First-principles data

We ran PBEsol on Fe substituting for Zr in ZrV2O7 [Pa-3] (1 in 4) (remark: doubtful) and found that its computed widest gap near the Fermi level is 0.732 eV. In the lab, undoped ZrV2O7 (Pa-3) shows an optical gap of 2.05 eV (ceramic, 298 K, UV-vis absorption).

We ran r²SCAN on SiCO4 [P1, triclinic] and found that its mean electron mass is 0.60 m_e.

When a two-dimensional crystal of ZrSe2Cl2 is calculated with HISS, the electron affinity is 4.05 eV.

We ran r²SCAN on Rb2TiBrCl5 [I4mm] and found that its computed band gap is 2.12 eV.

We ran r²SCAN on Nb12BiSb3 [Fm-3, cubic] and found that its density is 9.439 g/cm³, its mean distance to the nearest neighbour is 2.716 Å, its lattice constant a is 10.59 Å, its mean distance from Bi to its 12 nearest neighbours is 2.987 Å and its mean distance from Sb to its 12 nearest neighbours is 2.952 Å.

We ran HSE12 on the neutral S_Se defect (site 8 of 9) in Ti2Sn3SSe9 [P1, triclinic] (supercell of 30 atoms) and found that its density of states within about 0.4 eV of the Fermi level is 0.124 states/eV per atom.

When the neutral V_Bi defect in Rh6B2Sn3Bi2 [P-62m, hexagonal] (26-atom cell, chemical potentials of the pure elements) is calculated with PET-OMat-S (machine-learned potential), the defect formation energy is 1.68 eV.

We ran rev-vdW-DF2 on As substituting for Si in Pt3Si [C2/m] (1 in 8) (remark: doubtful: it includes the strain energy of another functional's geometry) and found that its substitution energy is 1.80 eV.

When the Ni_N defect in CN [Pnnm, orthorhombic] (1 out of 24) is calculated with PBEsol, the computed gap between filled and empty levels is 0.639 eV.

We ran HSE06 on Ni2Rh2Pd [Immm, orthorhombic] (remark: doubtful: the cell isn't fully relaxed) and found that its density of states within about 0.4 eV of the Fermi level is 0.463 states/eV per atom, its spin polarisation near the Fermi level is -53.42 %, its largest spin moment on one atom is 1.241 μB and its energy of mixing from Rh4Pd and Ni4Pd in the Immm structure is -64.42 meV/atom.

When Ba4PdAu [C2/c, monoclinic] is calculated with HSE06, the density of states within about 0.4 eV of the Fermi level is 0.693 states/eV per atom.

We ran HSE06 on BeH2 (110) [I-42d, tetragonal] (d_slab = 8.3 Å) and found that its computed smallest direct gap is 5.700 eV.

We ran HSE06 on the (100) surface of FrTl2Cl3 [I4/mmm] (7.0 Å film) and found that its computed band gap is 3.67 eV.

We ran HSE06 on Y2AuP2O (110) [C2/m, monoclinic] (d_slab = 7.7 Å) and found that its ionization energy is 3.68 eV.

When Ti2PtCuAl2 [P-6m2] is calculated with r²SCAN, the volume is 14.9 Å³/atom.

When AuBi2Te [R-3m, rhombohedral] is calculated with r²SCAN, the density of states within about 0.2 eV of the Fermi level is 0.540 states/eV per atom and the mean Fermi velocity is 10.59 10⁵ m/s.

We ran r²SCAN on the neutral V_Au defect (next to 6 Au, 2 Ca and 6 La) in CaLa5Au6 [C2/m, monoclinic] (supercell of 24 atoms) and found that its mean outward shift of the defect site's first shell of neighbours is -0.027 Å and its largest shift of a host atom is 0.129 Å.

We ran r²SCAN on SnSi2Ge3 (110) [Cmc21, orthorhombic] (7.9 Å thick hydrogen-passivated film) and found that its distance between the film's outermost nuclei other than H is 6.836 Å and its shortest distance between two atoms other than H is 2.378 Å.

When the (10-11) surface of Co3Cu2 [R-3m] (4.3 Å film) is calculated with PBEsol, the surface energy is 2.48 J/m2.

We ran HSE06 on Mg4ZnGa [P4/mmm, tetragonal] and found that its computed band gap is 0.00 eV.

We ran PET-OMAD-S (machine-learned potential) on Cu substituting for Si in LaPd2Al4Si [P4/nmm] (1 in 4) and found that its substitution energy is 1.05 eV.

When In3GaAl2N6 [C2] is calculated with rev-vdW-DF2, the hole mass (harmonic mean over directions) is 0.343 m_e.

We ran PBEsol on the neutral V_O defect (site 2 of 3) in Cs2CO3 [P21/c, monoclinic] (supercell of 24 atoms) and found that its mean outward shift of the defect site's first shell of neighbours is -0.155 Å and its largest shift of a host atom is 0.275 Å.

When In2Al4As3Sb3 [Cm] is calculated with HSE06, the computed widest gap near the Fermi level is 0.997 eV and the computed gap between filled and empty levels is 0.997 eV.